First-principles data

Calculations on hexagonal BaZnGe in P6₃/mmc (r2SCAN structure) with r2SCAN + Boltzmann transport with a constant mean free path (remark: this method missed its lab check; the mean Hall coefficient's sign depends on the scattering that is assumed; the bands' parts of the mean Hall coefficient nearly cancel, so unequal scattering could change even its sign; so anisotropic that a polycrystal's value can lie far from the mean) yield an ordinary low-field Hall coefficient R_H for B ∥ a at 295 K (negative for electrons) of -29.5 ×10⁻¹⁰ m³/C, an ordinary Hall coefficient R_0 in the low-field limit (T = 295 K, H ∥ c, negative for electrons) of 12.4 ×10⁻¹⁰ m³/C and a directional mean of the ordinary Hall coefficient for ω_cτ ≪ 1 at 295 K (R_H < 0 for electrons) of -15.5 ×10⁻¹⁰ m³/C.
Calculations on tetragonal Pd₅GaP in P4/mmm (r2SCAN structure) with r2SCAN + SOC + Boltzmann transport with a constant relaxation time (remark: the same calculation in r2SCAN missed its lab check on Hall coefficients for a constant mean free path; the lattice has imaginary phonons at 295 K in one or more functionals; the mean Hall coefficient's sign depends on the scattering that is assumed) yield an ordinary low-field Hall coefficient R_H for B ∥ a at 295 K (negative for electrons) of 3.77 ×10⁻¹⁰ m³/C, an ordinary Hall coefficient R_0 in the low-field limit (T = 295 K, H ∥ c, negative for electrons) of 0.796 ×10⁻¹⁰ m³/C and a directional mean of the ordinary Hall coefficient for ω_cτ ≪ 1 at 295 K (R_H < 0 for electrons) of 2.78 ×10⁻¹⁰ m³/C.
With r2SCAN + SOC + Boltzmann transport with a constant mean free path, we obtain for LiRuSn4 in I4/mcm (r2SCAN structure) (remark: the same calculation in r2SCAN missed its lab check; so anisotropic that a polycrystal's value can lie far from the mean) an ordinary low-field Hall coefficient R_H for B ∥ a at 295 K (negative for electrons) of 7.22 ×10⁻¹⁰ m³/C, an ordinary Hall coefficient R_0 in the low-field limit (T = 295 K, H ∥ c, negative for electrons) of 15.0 ×10⁻¹⁰ m³/C and a directional mean of the ordinary Hall coefficient for ω_cτ ≪ 1 at 295 K (R_H < 0 for electrons) of 9.81 ×10⁻¹⁰ m³/C.
With LAK + Boltzmann transport with a constant relaxation time, we obtain for A15 Mo3Ge in Pm-3n (r2SCAN structure) (remark: the same calculation in r2SCAN missed its lab check on Hall coefficients for a constant mean free path; the mean Hall coefficient's sign depends on the scattering that is assumed) a weak-field ordinary Hall coefficient at 295 K of 0.307 ×10⁻¹⁰ m³/C.
Calculations on LaIr3Ge2 in P6/mmm (r2SCAN structure) with r2SCAN + SOC + Boltzmann transport with a constant relaxation time (remark: the same calculation in r2SCAN missed its lab check on Hall coefficients for a constant mean free path; so anisotropic that a polycrystal's value can lie far from the mean) yield an ordinary low-field Hall coefficient R_H for B ∥ a at 295 K (negative for electrons) of 2.41 ×10⁻¹⁰ m³/C, an ordinary Hall coefficient R_0 in the low-field limit (T = 295 K, H ∥ c, negative for electrons) of -13.1 ×10⁻¹⁰ m³/C and a directional mean of the ordinary Hall coefficient for ω_cτ ≪ 1 at 295 K (R_H < 0 for electrons) of -2.78 ×10⁻¹⁰ m³/C.
Calculations on cubic PdSbTe in P2₁3 (r2SCAN structure) with PBEsol + Boltzmann transport with a constant mean free path (remark: the same calculation in r2SCAN missed its lab check; the mean Hall coefficient's sign depends on the scattering that is assumed) yield a weak-field ordinary Hall coefficient at 295 K of 0.509 ×10⁻¹⁰ m³/C.
Calculations on cubic BaIrP in P2₁3 (r2SCAN structure) with HSE06 + Boltzmann transport with a constant mean free path (remark: the same calculation in r2SCAN missed its lab check) yield a weak-field ordinary Hall coefficient at 295 K of 10.1 ×10⁻¹⁰ m³/C.
With r2SCAN + SOC + Boltzmann transport with a constant mean free path, we obtain for C15 ZrNi₂ (r2SCAN structure) (remark: the same calculation in r2SCAN missed its lab check; the lattice has imaginary phonons at 295 K in one or more functionals; the mean Hall coefficient's sign depends on the scattering that is assumed) a weak-field ordinary Hall coefficient at 295 K of -0.269 ×10⁻¹⁰ m³/C.
With LAK + Boltzmann transport with a constant mean free path, we obtain for hexagonal ZrPtGa in P6̄2c (r2SCAN structure) (remark: the same calculation in r2SCAN missed its lab check; so anisotropic that a polycrystal's value can lie far from the mean) an ordinary low-field Hall coefficient R_H for B ∥ a at 295 K (negative for electrons) of -8.70 ×10⁻¹⁰ m³/C, an ordinary Hall coefficient R_0 in the low-field limit (T = 295 K, H ∥ c, negative for electrons) of -15.5 ×10⁻¹⁰ m³/C and a directional mean of the ordinary Hall coefficient for ω_cτ ≪ 1 at 295 K (R_H < 0 for electrons) of -11.0 ×10⁻¹⁰ m³/C.
Calculations on Zr4Al3 in P6/mmm (r2SCAN structure) with HSE06 + Boltzmann transport with a constant mean free path (remark: the same calculation in r2SCAN missed its lab check; may not be converged) yield an ordinary low-field Hall coefficient R_H for B ∥ a at 295 K (negative for electrons) of -0.148 ×10⁻¹⁰ m³/C, an ordinary Hall coefficient R_0 in the low-field limit (T = 295 K, H ∥ c, negative for electrons) of 5.94 ×10⁻¹⁰ m³/C and a directional mean of the ordinary Hall coefficient for ω_cτ ≪ 1 at 295 K (R_H < 0 for electrons) of 1.88 ×10⁻¹⁰ m³/C.
With PBEsol + Boltzmann transport with a constant mean free path, we obtain for Hf3Au2Al in Fd-3m (r2SCAN structure) (remark: the same calculation in r2SCAN missed its lab check) a weak-field ordinary Hall coefficient at 295 K of 6.36 ×10⁻¹⁰ m³/C.
With LAK + Boltzmann transport with a constant relaxation time, we obtain for hexagonal Mg₃Pd in P6₃cm (r2SCAN structure) (remark: the same calculation in r2SCAN missed its lab check on Hall coefficients for a constant mean free path) an ordinary low-field Hall coefficient R_H for B ∥ a at 295 K (negative for electrons) of 2.29 ×10⁻¹⁰ m³/C, an ordinary Hall coefficient R_0 in the low-field limit (T = 295 K, H ∥ c, negative for electrons) of -0.493 ×10⁻¹⁰ m³/C and a directional mean of the ordinary Hall coefficient for ω_cτ ≪ 1 at 295 K (R_H < 0 for electrons) of 1.37 ×10⁻¹⁰ m³/C.
Calculations on HfIr3 in Pm-3m (r2SCAN structure) with PBEsol + Boltzmann transport with a constant mean free path (remark: the same calculation in r2SCAN missed its lab check) yield a weak-field ordinary Hall coefficient at 295 K of 1.68 ×10⁻¹⁰ m³/C.
With LAK + Boltzmann transport with a constant mean free path, we obtain for CsCl-type SrCd (r2SCAN structure) (remark: the same calculation in r2SCAN missed its lab check) a weak-field ordinary Hall coefficient at 295 K of 0.768 ×10⁻¹⁰ m³/C.
Calculations on cubic CdPd₃O₄ in Pm3̄n (r2SCAN structure) with r2SCAN + SOC + Boltzmann transport with a constant relaxation time (remark: the same calculation in r2SCAN missed its lab check on Hall coefficients for a constant mean free path; it has a gap, or nearly one, in some functional, so may be no metal; the mean Hall coefficient's sign depends on the scattering that is assumed) yield a weak-field ordinary Hall coefficient at 295 K of -23.4 ×10⁻¹⁰ m³/C.
Calculations on full-Heusler Ni₂HfSn in Fm3̄m (r2SCAN structure) with PBEsol + Boltzmann transport with a constant mean free path (remark: the same calculation in r2SCAN missed its lab check) yield a weak-field ordinary Hall coefficient at 295 K of 3.09 ×10⁻¹⁰ m³/C.